When an H atom (of a hydroxyl; nearest O at 0.963 and 2.44 Å; its O has Ga at 1.91 Å (which has 3 O), Ga at 2.00 Å (5 O)) at interstitial H (charge -1; as a hydroxyl; nearest metals Ga at 2.5 Å, Ga at 2.6 Å, Ga at 3.1 Å, Ga at 3.1 Å and Ga at 3.2 Å) in a-Ga2O3 is calculated with HSE06 on r²SCAN geometries (remark: such values missed their lab check, which had only other elements; a learned potential made the glass; metals trap two of the electrons; includes a lasting rearrangement of the glass), the quadrupolar coupling C_Q(²H) is 0.308 MHz and the η (EFG) is 0.03.